Computed values

When cesium ytterbium bromide (CsYb₂Br₅) (space group I4/mcm) is calculated with r2SCAN+rVV10, the volume is 31.1 Å³/atom.
When SrLi₂GeO₄ (space group I-42m) is calculated with r²SCAN, the volume is 11.7 Å³/atom.
When Cu₃Mn₃GeP₂ (space group P-62m) is calculated with r²SCAN, the volume is 13.7 Å³/atom.
We ran r2SCAN+rVV10 on TcPbI₂Cl₄ (space group P-1) and found that its volume is 29.9 Å³/atom.
We ran r²SCAN on intermetallic MnFe₄Al₈ (space group I-42m) and found that its volume is 13.3 Å³/atom.
We ran r²SCAN on LiScPtZn (space group F-43m) and found that its volume is 15.7 Å³/atom.
We ran r²SCAN on intermetallic MnFeNi₂ (space group Fm-3m) and found that its volume is 12.0 Å³/atom.
We ran r2SCAN+rVV10 on BiN₉ (space group P-1) and found that its volume is 13.4 Å³/atom.
We ran r2SCAN+U on chromium neptunium oxide (CrNpO₆) (space group P4₂/m) and found that its volume is 17.4 Å³/atom.
We ran r2SCAN+U on NaCa3FeO5 (space group C2/m) and found that its volume is 12.6 Å³/atom.
When rubidium iodide (Rb₃I₂) (space group I4/m) is calculated with r2SCAN+rVV10, the volume is 55.9 Å³/atom.
We ran HSEsol on CuBiTeBr₂ (space group Pnma) and found that its volume is 27.2 Å³/atom.
When KLaSiS4 (space group P21) is calculated with r2SCAN+rVV10, the volume is 25.4 Å³/atom.
We ran PBE on potassium aluminum sulfide (KAlS₂) (space group C2/c) and found that its volume is 28.2 Å³/atom.
We ran PBE on BaSr2Sb2 (space group P-3m1) and found that its volume is 43.1 Å³/atom.
We ran r²SCAN on potassium manganese arsenide (KMnAs) (space group P4/nmm) and found that its volume is 24.8 Å³/atom.